Within r²SCAN, an O atom (bonded to 2 In and 3 Zn; to 2 In and 2 Zn without the defect; 2.66 Å from the defect) at an O vacancy holding one H (charge -1; as H on metal; the missing O was bonded to 1 In, 1 Ga and 2 Zn; nearest metals Zn at 1.6 Å, Zn at 1.9 Å, Ga at 2.2 Å, In at 2.6 Å and Ga at 3.0 Å) in a-InGaZnO4 (cooling rate 3 K/ps) (remark: such values missed their lab check; a learned potential made the glass; metals trap two of the electrons, and in HSE06 such forms are almost never as stable as charge +1; the sign means little, as η is near 1) is found to have a C_Q(¹⁷O) of -1.55 MHz and a quadrupolar asymmetry parameter η_Q of 0.94.

An O atom (bonded to 3 Ga; to 3 Ga and 1 Zn without the defect; 2.54 Å from the defect) at an O vacancy holding one H (charge -1; as H on metal; the missing O was bonded to 2 Ga and 1 Zn; nearest metals Ga at 1.6 Å, Ga at 1.7 Å, Zn at 2.1 Å, Zn at 2.6 Å and Zn at 3.5 Å) in amorphous ternary oxide containing gallium and zinc in a mole ratio of 1 to 2 was studied in HSE06 on r²SCAN geometries (remark: such values missed their lab check; a learned potential made the glass; metals trap two of the electrons, and in HSE06 such forms are almost never as stable as charge +1), where its C_Q(¹⁷O) equals 5.39 MHz.

An O atom (bonded to 4 Zn at 1.98 to 2.10 Å) in amorphous In-Zn oxide (In:Zn = 1:3) (defect-free, quenched sample 2) was studied in LAK on r²SCAN geometries (remark: such values missed their lab check; a learned potential made the glass), where its C_Q(¹⁷O) equals 4.89 MHz.

Within HSE06 on r²SCAN geometries, an O atom (bonded to 3 In at 2.05 to 2.11 Å) in amorphous In-Ga-Zn-O (In:Ga:Zn = 2:1:1) (defect-free, melt-quenched sample 3) (remark: such values missed their lab check; a learned potential made the glass) is found to have a C_Q(¹⁷O) of 5.61 MHz.

An O atom (bonded to 2 In and 2 Ga at 1.89 to 2.57 Å) in amorphous In-Ga-Zn-O (In:Ga:Zn = 2:2:1) (defect-free, melt-quenched sample 2) was studied in HSE06 on r²SCAN geometries (remark: such values missed their lab check; a learned potential made the glass), where its C_Q(¹⁷O) equals -3.09 MHz.

Within r²SCAN, an O atom (bonded to 2 Ga and 1 Zn; 2.77 Å from the defect) at interstitial H (charge -1; as H on metal; nearest metals Zn at 1.6 Å, Zn at 1.9 Å, Zn at 2.6 Å, Ga at 2.8 Å and Zn at 3.2 Å) in amorphous In-Ga-Zn-O (In:Ga:Zn = 1:1:2) (remark: such values missed their lab check; a learned potential made the glass; usually not the lowest form at this charge) is found to have a C_Q(¹⁷O) of -4.38 MHz and a quadrupolar asymmetry parameter η_Q of 0.63.

An O atom (neighbours In at 2.14 Å (which has 5 O), In at 2.18 Å (6 O), In at 2.29 Å (4 O), In at 2.34 Å (6 O); 2.76 Å from the defect) at an O vacancy (charge 0; the missing O was bonded to 3 In; nearest metals In at 1.7 Å, In at 2.0 Å, In at 2.1 Å, In at 3.7 Å and In at 3.7 Å) in amorphous In-Ga oxide (In:Ga = 3:1) was studied in HSE06 on r²SCAN geometries (remark: such values missed their lab check; a learned potential made the glass; the structure isn't a minimum in HSE06; it may ionize in a larger cell; the sign means little, as η is near 1), where its C_Q(¹⁷O) equals -1.52 MHz and its quadrupolar asymmetry parameter η_Q equals 0.91.

Within r²SCAN, an O atom (bonded to 2 Ga and 1 Zn; 3.13 Å from the defect) at an O vacancy holding one H (charge -1; as H on metal; the missing O was bonded to 2 In and 1 Ga; nearest metals Ga at 1.8 Å, In at 1.8 Å, In at 2.0 Å, Ga at 3.2 Å and Ga at 3.2 Å) in amorphous In-Ga-Zn-O (In:Ga:Zn = 1:3:2) (remark: such values missed their lab check; a learned potential made the glass; it may ionize in a larger cell; metals trap two of the electrons, and in HSE06 such forms are almost never as stable as charge +1) is found to have a C_Q(¹⁷O) of 4.82 MHz and a quadrupolar asymmetry parameter η_Q of 0.38.

An O atom (bonded to 2 Ga and 1 Zn; 3.08 Å from the defect) at an O vacancy (charge 0; the missing O was bonded to 1 In, 1 Ga and 1 Zn; nearest metals Ga at 1.7 Å, In at 1.8 Å, Zn at 2.5 Å, Zn at 3.3 Å and Zn at 3.5 Å) in amorphous In-Ga-Zn oxide (In:Ga:Zn = 1:3:6) was studied in LAK on r²SCAN geometries (remark: such values missed their lab check; a learned potential made the glass), where its C_Q(¹⁷O) equals 5.12 MHz.

Within LAK on r²SCAN geometries, an O atom (bonded to 1 In and 3 Ga; 3.99 Å from the defect) at interstitial H (charge +1; as a hydroxyl; nearest metals Ga at 2.4 Å, In at 2.7 Å, Ga at 2.8 Å, In at 2.9 Å and In at 3.1 Å) in amorphous In-Ga oxide (In:Ga = 1:1) (remark: such values missed their lab check; a learned potential made the glass; includes a lasting rearrangement of the glass) is found to have a C_Q(¹⁷O) of -3.25 MHz.